orthorhombic LiSrSb [Pnma] was studied in HSE06, where its calculated band gap equals 1.21 eV.